Task: estimate the r²SCAN+rVV10 result for Ge/Cu(100) (single adatom).
Answer: shortest distance to an Cu atom at the most stable adsorption site 2.37 angstrom, Δz from the clean surface's topmost atom, at the most stable binding site 1.53 angstrom, Bader charge at the most stable site 0.06 e and Hirshfeld spin moment (absolute value) of the adsorbed atom at its global-minimum adsorption site 0.00 μB

Q: What does GGA-PBEsol give for an isolated copper adatom on a two-layer pseudomorphic copper film on the (111) surface of platinum (remark: it's partly embedded in the top layer; the added element's arrangement is assumed)?
A: The shortest distance to an Cu atom at the most stable adsorption site is 2.29 angstrom, the Δz from the clean surface's topmost atom, at the most stable binding site is 0.82 angstrom, the Bader charge at the most stable site is -0.05 e and the Hirshfeld spin moment (absolute value) of the adsorbed atom at its global-minimum adsorption site is 0.00 μB.